| crystal | space group | case | method | remark | result |
|---|---|---|---|---|---|
| SiHI₂ on Si-terminated C54 TiSi₂(111) with a preadsorbed fluorine density of 15.4 × 10¹⁴ atoms/cm² | - | 1.36 nm² cell | rev-vdW-DF2 | the surface itself rearranges; the layer rearranges into a lower form than its reference; the layer has a lower arrangement that the search missed; may include a further rebuilding of the surface | d_min(Si_ads-Si_surf) 2.39 Å; I–Si bond distance in the adsorbate 2.45 Å; Si–H bond distance in the adsorbate 1.49 Å |
| monoclinic HfO2 | P21/c | S on O's site next to S on O's site, charge +1, spin 1/2, on the O site with 3 Hf at a mean 2.08 Å and the O site with 3 Hf at a mean 2.08 Å, about C1 symmetry, nucleus: S with 3 Hf at 2.42 to 2.60 Å, 1 S at 2.54 Å and 4 O at 2.60 to 2.78 Å, part of the defect and with the most spin | DD-PBE0 on HSE06 geometries | this charge is never the stable one | ³³S nuclear quadrupole coupling constant -25.1 MHz; Voronoi atomic spin population ρ 0.470 electrons |